Relaxed structures from a DFT study of the gas-phase reaction Ru(chd)(CO)2 + Si(OOH)(OSiH3)3 → RuH(OOSi(OSiH3)3)(chd)(CO)2; second reactant: a molecular model of a hydroperoxide, surface modeled: silica, chd: 1,3-cyclohexadiene

They can include metastable forms and fragments. Learned potentials proposed many of the starting structures.

A free molecule (8 C, 18 H, 7 O, 1 Ru and 4 Si atoms, singlet), relaxed in ωB97X-D3(BJ):
38
pbc="F F F"
Ru 0.267 1.049 -1.204
C 1.804 1.565 0.461
H 2.496 0.724 0.533
C 0.456 1.421 1.035
H 0.175 0.483 1.515
C -0.469 2.405 0.81
H -1.506 2.228 1.109
C -0.059 3.829 0.503
H -0.84 4.333 -0.084
H -0.046 4.348 1.477
C 1.321 3.964 -0.184
H 1.96 4.654 0.394
H 1.223 4.426 -1.178
C 2.087 2.664 -0.3
H 3.03 2.693 -0.856
C 0.872 0.367 -2.843
O 1.247 -0.064 -3.827
C -0.474 2.536 -2.063
O -0.981 3.391 -2.632
H -1.115 0.406 -1.568
O 0.883 -0.801 -0.454
O 0.21 -1.901 -1.156
Si -0.573 -2.355 0.216
O 0.446 -2.803 1.401
Si 2.005 -2.412 1.739
H 2.117 -1.018 2.244
H 2.436 -3.321 2.833
H 2.902 -2.6 0.575
O -1.609 -1.232 0.785
Si -3.12 -0.796 0.322
H -3.295 0.648 0.629
H -4.132 -1.567 1.086
H -3.327 -1.014 -1.131
O -1.471 -3.656 -0.188
Si -1.268 -5.277 -0.03
H -1.628 -5.711 1.344
H -2.164 -5.948 -1.004
H 0.14 -5.659 -0.308
